Computed values

amorphous gallium zinc oxide (1:1 Ga:Zn) with one O replaced by F, site: O, original bond lengths: O–Ga 1.92 and 1.96 Å, O–Zn 2.00 and 2.21 Å by r²SCAN (remark: a learned potential made the glass; not checked against measurements; one site in one model; the ion has left its site, so it's more like an interstitial near a neutral vacancy) → transition level ε(+1/-1) measured down from the CBM -0.69 eV
N adatom overlayer on Rh(211), lateral cell area: 1.07 nm² by rev-vdW-DF2 (remark: the surface itself rearranges; may be far too high, as forms that rebuild the surface were set aside) → mean reaction energy per adsorbate for forming the adlayer from N₂(g), at 15.0 nm⁻² 0.47 eV
CH₃CH₂C adsorbed on the Pt(111) surface by rev-vdW-DF2 (remark: this method missed its lab check) → formation energy relative to CH₄(g) and H₂(g) 1.31 eV
the reaction SiH2Cl2* → SiH2Cl* + Cl* on Si-terminated C54-TiSi2(111) precovered with 8.8 Si per nm², 1.36 nm² cell by harmonic transition-state theory on optB88-vdW//rev-vdW-DF2 (remark: the same calculation in rev-vdW-DF2 missed its lab check on clean surfaces' barriers) → log10 of the forward rate coefficient in s⁻¹ at 200 °C 2.7, log10 of the forward rate coefficient in s⁻¹ at 300 °C 4.3, log10 of the forward rate coefficient in s⁻¹ at 400 °C 5.5, log10(k_rev/s⁻¹) at 300 °C, per site at unit coverages 1.3, log10 of the fraction of gas-phase collisions with the surface that lead to reaction at 300 °C -7.7
wurtzite ZnO alloyed with Mg at 33.3% of the cation sites, (0001) film, biaxial strain ε = +1%, one Zn₃₂Mg₁₆O₄₈ quasirandom cell, no domain walls by PBEsol (remark: the same calculation in r2SCAN+rVV10 missed its lab check) → piezoelectric modulus d33,f of a laterally clamped film along the surface normal 9.30 pm/V
gas-phase reaction CoCp(CO) + cyclo[NHSiH2NHSiH2] → CoH(cyclo[NSiH2NHSiH2])Cp(CO), second reactant: a molecular model of a silazane ring of two Si; surface modeled: silicon nitride by transition-state theory with Eckart tunneling on r2SCAN-D4//ωB97X-D3(BJ) (remark: not checked against measurements; a structure keeps a stray imaginary mode; needs a change of spin, so may be far slower) → log10(k_∞/cm³ molecule⁻¹ s⁻¹) at 100 °C on the singlet surface -19.4, log10(k_∞/cm³ molecule⁻¹ s⁻¹) at 200 °C on the singlet surface -18.7, log10(k_∞/cm³ molecule⁻¹ s⁻¹) at 300 °C on the singlet surface -18.2, log10(k_∞/cm³ molecule⁻¹ s⁻¹) at 400 °C on the singlet surface -17.8
bare W(110) versus amorphous Si3N4 with 4.3 NH2 and 4.3 NH per nm², initial uptake of MoCl5 after the inhibitor benzaldehyde (100 Pa; a layer with a one-molecule gap in each cell wherever it stays), precursor at 10 Pa by transition-state theory on rev-vdW-DF2//r2SCAN+rVV10 (no better than guessing on published processes) (remark: this method missed its lab check on sticking probabilities; first steps on ideal surfaces, not a film's selectivity; one patch of a glass that a learned potential made; the limits are for a further step that takes 1 s or no time; the slab has a lower form; this approach missed its lab check on selectivity; uptake on Si3N4 may be too high; uptake on W(110) may be too high) → lower bound on the base-10 logarithm of the uptake rate on W(110) relative to Si₃N₄ at 550 °C 0.4, upper bound on log10 of the uptake-rate ratio, W(110) to Si₃N₄, at 550 °C 1.4
Mo (bcc) grain boundary (Σ3, twist, (110) plane) with Sn solute, replacing the most tightly squeezed molybdenum atom, one solute atom for every 0.84 nm² by r²SCAN (remark: this method missed its lab check) → segregation energy relative to a substitutional site in bulk Mo (negative = favorable segregation) 0.12 eV
barium–thallium neutral-atom pair in isolation, lowest-energy state found, separate α and β spatial orbitals by scalar-relativistic r2SCAN → net number of unpaired electrons at 2.8 Å 3
reaction of NH₂OH, via its O atom, with the SiO₂ cluster model Si(OH)₃-OSiH₃ that breaks the Si–O bond in aqueous solution, 3 additional explicit H₂O, etchant at 1 mol L⁻¹, associative reaction path by LC-ωPBE-D3(BJ)/SMD//B3LYP-D4 (remark: this method missed its lab check; in ωB97M-V/SMD it lies below a neighboring minimum, so is no barrier from that side) → TS2 free energy referenced to the free reactants (H-transfer step, T = 25 °C) 86.1 kJ/mol, Gibbs free energy of TS3 (Si-O bond cleavage) relative to the separated reactants at 25 °C 86.3 kJ/mol
gaseous Ru(CO)2(PMe3), name: dicarbonyl(trimethylphosphine)ruthenium by binary-encounter-Bethe (BEB) theory on Hartree-Fock orbitals with an ωB97M-V threshold (remark: not checked against measurements; Hartree-Fock's electronic state may differ from DFT's) → peak value of the total electron ionisation cross-section Q_ion 23.8 Å², incident electron energy at maximum ionization cross section 78 eV
OH/NH-covered β-Si₃N₄(0001), with 6.0 OH nm⁻² and 6.0 NH nm⁻², reaction O-H* + MoO2(acac)2 → O-MoO(OH)(acac)2* (MoO2(acac)2 = bis(acetylacetonato)dioxomolybdenum), slab cell with a surface area of 1.50 nm² by rev-vdW-DF2//r2SCAN+rVV10 (remark: r2SCAN+rVV10 missed its lab check on barriers; a higher saddle may lie on the way; an unconfirmed saddle; the slab has a lower form) → activation energy from the adsorbed state 1.24 eV, apparent activation energy relative to the separated reactants 0.03 eV
h-BN-like AlN with 41.7% Sc substitution on the cation sublattice, layers constrained to be planar, film constrained in plane to the (0001) net of the wurtzite phase, equibiaxial strain +3%, alloy modeled by one Al₂₈Sc₂₀N₄₈ SQS by r2SCAN+rVV10 → average QTAIM atomic charge of Al 2.51 e, average QTAIM atomic charge of Sc 1.87 e, average QTAIM atomic charge of N -2.24 e
decomposition of gaseous FSO₃H⁻ (loosely associated fragments) into neutral OSFO₂ and the H⁻ anion, parent molecule: fluorosulfonic acid by ωB97M-V//ωB97X-D3(BJ) (remark: not checked against measurements) → fragmentation energy at 0 K 6.03 eV
β-Ga2O3 [C2/m], C on O's site next to Ge on Ga's site, charge -1, at a 4-fold site of O and a 4-fold site of Ga, Cs symmetry by RPBE at r2SCAN's lattice → C-Ge bond distance at the defect site 1.813 Å
2H-MoSe2 [P63/mmc], Nb on Mo's site by r2SCAN+rVV10 with HSE06 band edges (remark: a further charge may be stable; this method missed its lab check) → most positive stable charge state 0.00 e, lower limit of the stable charge states -1 e
hydroxyl-covered α-Al₂O₃(0001) surface bearing 15.3 bridging OH groups nm⁻², reaction O-H* + AlMe2(OiPr) → O-AlMe(OiPr)* + CH4 (first ligand exchange), lateral cell area of 1.37 nm² by transition-state theory on HSE06-D3(BJ)//r2SCAN+rVV10 (remark: r2SCAN+rVV10 missed its lab check on barriers) → log10 of the rate constant in s⁻¹ from the adsorbed state at 100 °C 2.5, log10 of the rate constant in s⁻¹ from the adsorbed state at 200 °C 4.6, log10 of the rate constant in s⁻¹ from the adsorbed state at 300 °C 5.9, log10 of the rate constant in s⁻¹ from the adsorbed state at 400 °C 6.9
polar orthorhombic (Pca21) ZrO₂ with N on 3.12% of the anion sites and compensating vacancies on 1.56% of the O sites, (001) film, biaxial misfit strain +2%, Zr₃₂O₆₁N₂ computational cell by PBEsol (remark: not checked against measurements) → a-axis length 5.357 Å, b lattice parameter 5.155 Å, unit-cell edge c 5.027 Å
substrate-free ZrO₂ film 6 cation layers thick, cut parallel to the (1̄11) plane of the monoclinic P21/c crystal, bare, doped with 1 Ge for Zr per 44 Å² cell, dopants in the outermost cation layer by r2SCAN+rVV10 (remark: this method missed its lab check) → segregation energy from the film's middle (negative if favorable) -0.689 eV per Ge
HfSi [Pnma], (101) surface, outer planes as cut: Hf/Hf/HfSi/Si at depths of 0.0/0.4/1.5/1.9 Å, axes: 6.9 × 3.8 × 5.2 Å by optB88-vdW//rev-vdW-DF2 (remark: not checked against measurements) → E_surf (at mid-range chemical potentials) 2.8 J m-2
amorphous GaZnO_x (Ga/Zn = 1/5), Zn atom (bonded to 4 O; 3.68 Å from the defect) at interstitial H (charge -1; as H on metal; nearest metals Zn at 1.6 Å, Zn at 1.8 Å, Zn at 1.9 Å, Zn at 3.3 Å and Zn at 3.4 Å) by r²SCAN (remark: not checked against measurements; a learned potential made the glass; usually not the lowest form at this charge; without the cell's charged background, about 0.2 eV higher per unit of positive charge; with the core hole its sign may differ) → initial-state zinc 1s core-electron binding energy minus its mean value in the film without defects 0.27 eV, ΔE_B(Zn 1s, initial state) with respect to the same site in the defect-free cell 0.04 eV
Pd₂Si (palladium silicide) [P6̄2m, hexagonal], silicon atoms randomly occupying palladium lattice sites, 12.2 defects per 100 lattice sites, i.e. 18% of the Pd sublattice by PBEsol (remark: part may come from the host's own distortion; the lattice partly rebuilt itself on relaxing; a cell changed shape, which a film might not allow) → root mean square deviation (RMSD) of atomic positions from the lattice sites 0.57 Å, largest principal strain against the perfect crystal at equal volume (in any cell, uncertain by up to 2 points) 4.0 %
amorphous In-Ga-Zn-O (In:Ga:Zn = 1:1:4), Zn atom (neighbours O at 1.84, 1.88 and 1.90 Å; nearest metal Zn at 2.79 Å; 2.88 Å from the defect) at interstitial H (charge +1; as a hydroxyl; nearest metals Zn at 2.3 Å, Ga at 2.5 Å, Zn at 2.5 Å, In at 2.6 Å and Zn at 2.9 Å) by LAK ΔSCF on r2SCAN geometries (remark: not checked against measurements; a learned potential made the glass; includes a lasting rearrangement of the glass; without the cell's charged background, about 0.2 eV higher per unit of positive charge) → Zn 2p binding energy relative to the average for zinc in the defect-free film 0.83 eV
interstitial O in amorphous In-Zn oxide (In:Zn = 1:3), at a site where it rests at charge 0 as a peroxide ion, with O bonded to Zn at 2.06 Å, Zn at 2.06 Å, In at 2.40 Å, and O bonded to Zn at 1.96 Å, Zn at 2.16 Å, Zn at 2.24 Å, Fermi level at the conduction band minimum, against ½O2 by r²SCAN (remark: a learned potential made the glass; not checked against measurements, and a related check on crystals missed; one site in one model; includes a lasting rearrangement of the glass) → E_f (q = -2) -0.45 eV
hydroxylated α-cristobalite SiO₂(101) (single silanols, 4.9 OH/nm²), Hf atom (in Cl3GaHHfO2; bonded to O and 3 Cl, and to O of the surface) of the adsorbed product of the step Ga-O-H* + HfCl4 → Ga-O-HfCl3* + HCl (earlier: GaMe3 binds at O-H and loses Me as CH4, then H2O replaces the grafted group's Me with OH, releasing CH4 (twice)), adsorbate coverage of 0.61 per nm² by HSE06 ΔSCF on r2SCAN+rVV10 geometries (remark: not checked against measurements; the product may have lower forms; less sure for a transition metal in a compound) → hafnium 4f7/2 core-electron binding energy shift (ΔCEBE) from Hf bonded to 4 Cl in gaseous HfCl₄ -1.63 eV
BN (boron nitride) [F4̄3m, cubic], substitutional Be on the B site at the (111) intrinsic stacking fault, charge state -1 by r²SCAN → beryllium Bader net charge at the nearest site to the fault plane 1.71 e, shortest interatomic distance from Be at the site adjacent to the fault plane (closest site) 1.657 Å, Bader charge of Be far from the fault 1.70 e, nearest-neighbor distance of Be far from the fault 1.648 Å
H interstitial in an amorphous Ga-Zn mixed oxide (Ga:Zn = 1:2 by moles of metal), mean over O sites whose first shell is 1 Ga + 2 Zn by r²SCAN (remark: a learned potential made the glass; not checked against measurements) → ΔE vs the average O site for the +1 charge state -0.21 eV
amorphous In-Zn oxide (In:Zn = 1:1), O atom (bonded to 4 Zn; to 1 In and 3 Zn without the defect; 2.19 Å from the defect) at interstitial H (charge -1; as a hydroxyl; nearest metals In at 2.6 Å, Zn at 2.6 Å, In at 2.6 Å, Zn at 2.7 Å and In at 2.9 Å) by LAK on r2SCAN geometries (remark: such values missed their lab check; a learned potential made the glass; it may ionize in a larger cell; metals trap two of the electrons, and in HSE06 such forms are almost never as stable as charge +1) → C_Q (e²qQ/h) of ¹⁷O -1.03 MHz
Ti2N [P42/mnm], Mn migration by the interstitial mechanism by RPBE on r2SCAN geometries (remark: not checked against measurements) → E_m along [001] 0.25 eV, formation energy of the highest transition state for Mn migration, referenced to bulk Mn 3.99 eV
tetragonal (P42/nmc) Hf0.5Zr0.5O2 with S on 3.12% of the anion sites, stress-free, one quasi-random Hf16Zr16O62S2 cell by PBEsol (remark: not checked against measurements; the tetragonal cell is distorted, and is tetragonal only on average; the cell is held, and may deform if free) → orientationally averaged ε_∞ 5.53
reaction Ta(N(CH3)2)4(NH)* → Ta(N(CH3)2)4N* + H* on N-terminated ε-TaN(10-11) by optB88-vdW//rev-vdW-DF2 (remark: this method puts whole depositions too far uphill) → ΔE_rxn (species adsorbed separately) -1.00 eV
gaseous TiCp(NMe2), name: (cyclopentadienyl)(dimethylamido)titanium by binary-encounter-Bethe (BEB) theory on Hartree-Fock orbitals with an ωB97M-V threshold (remark: not checked against measurements; Hartree-Fock's electronic state may differ from DFT's) → peak value of the total electron ionisation cross-section Q_ion 22.8 Å², incident electron energy at maximum ionization cross section 74 eV